Simulation summary

crystal	space group	system	method	remark	surface energy σ [J m-2]	experiment
TiSi	Fm-3m	(110) surface, 5.4 Å film	GGA-PBEsol	doubtful: it includes the strain energy of another functional's geometry	2.18	-
Na2PdAs2	Cmcm	(100) surface plane, 6.0 Å film	PET-MAD-S 1.6+D3(BJ) (machine-learned potential)	-	0.43	-
ordered Sc0.6In0.2Al0.2N	I4mm	(110) surface plane, 8.9 Å film	GGA-PBEsol	-	1.05	-
Ti2ZnSi	Pmmm	(110) surface plane, 8.9 Å film	GGA-PBE	doubtful: it includes the strain energy of another functional's geometry	1.55	-
ZrTaNb2N4	P3m1	(11-20) surface, 7.5 Å film	GGA-PBE	doubtful: it includes the strain energy of another functional's geometry	2.49	-
titanium dioxide(B)	C2/m	(110) surface plane, 3.6 Å film	GGA-PBEsol	-	0.60	TiO2 (rutile, P42/mnm): mean surface energy = 2.2 J/m² (calorimetry)
δ-WN	P-6m2	(11-20) surface, 14.2 Å film	PET-OMAD-S (machine-learned potential)	-	1.87	-
NbPSe	Immm	(100) surface, 6.9 Å film	PET-MAD-S 1.6 (machine-learned potential)	-	1.22	-
AuGaAl	P4mm	(110) surface plane, 6.5 Å film	GGA-PBEsol	-	0.86	-
NbW6	C2/m	(110) surface plane, 4.4 Å film	PET-OMat-S (machine-learned potential)	-	3.23	-
wurtzite boron nitride	-	(11-20) surface plane, 7.6 Å film	GGA-PBEsol	-	2.56	-
SiO2 (silica)	Pna21	(010) surface plane, 7.1 Å film	GGA-PBE	-	1.87	SiO2 (amorphous): mean surface energy = 0.259 J/m² (296 K, surface in air, HF solution calorimetry)